Computed values

Zn2Ge3O8 [C2/m]; DD-RSH-CAM; theoretical band gap 5.8 eV
LaSeH [P-6m2], lattice fixed to that of LuSeH; HSE06; theoretical band gap 2.7 eV
TiSc2O [P63/mmc], lattice fixed to that of Sc2ZrO; LDA; theoretical band gap 0.0 eV
Ag2Au6Mn [C2/m], +2.4% (100) biaxial strain; r2SCAN+rVV10; theoretical band gap 0.0 eV
SnBi4Te4 [C2/m]; mBEEF; theoretical band gap 0.0 eV
Fe4N3 [I4/mmm], AFM, alternating (100) planes; rMS-RPBEl; theoretical band gap 0.0 eV
Mg2CuGaSe4 [Aem2]; AK13; theoretical band gap 1.4 eV
In3Ga4P6As [R3m], +2% biaxial strain in the (0001) plane; HSE06; theoretical band gap 1.3 eV
Ru3HfC [Pm-3m]; HSE06; theoretical band gap 0.0 eV
SnTi3 [Pm-3m], [110], [001] shear strain component = +3.38%; MS2; theoretical band gap 0.0 eV
WV2O8 [P1], P1-type order, 75% pairs of dissimilar atoms; EV93; theoretical band gap 1.5 eV
Ir3Ge [Fm-3m]; HSE06; theoretical band gap 0.0 eV
WVB4 [Pmma]; HSE06; theoretical band gap 0.0 eV
dichromium boride [I4/mcm], [001] axis strained uniaxially by +2%; revTPSS; theoretical band gap 0.0 eV; vs experiment: unstrained Cr2B (tetragonal, I4/mcm): band gap 0 eV (metallic, no gap)
Ga2TeS [R3m], [1-100] axis strained uniaxially by -2%; GW (G0W0 from r2SCAN); theoretical band gap 1.6 eV
carbon tetrabromide [I-42m], P = 1 GPa; HSE06+D3; theoretical band gap 4.0 eV
W2NbAl5 [I4/mmm], on the lattice of Ti2NbAl5; PBEsol; theoretical band gap 0.0 eV
NiCrMo2N [P4/mmm]; PBEsol; theoretical band gap 0.0 eV
AlIn4N3As2 [Cm], lattice fixed to that of In4AlN3P2; HSE06; theoretical band gap 0.0 eV
Pt2YSb [P63/mmc]; MS0; theoretical band gap 0.0 eV
Sn3Pb3Se5Te [P3m1]; r2SCAN; theoretical band gap 0.2 eV
VRb2Cl2Br4 [I4/mmm], magnetic ordering: UUD; PBEsol; theoretical band gap 0.0 eV
In6NSb2PAs2 [Cm], (001) plane strained biaxially by +2.4%, remaining dimensions unchanged; HSE06; theoretical band gap 0.0 eV
Ga5N3P2 [R3m], +3% (0001) biaxial strain; PBEsol; theoretical band gap 0.0 eV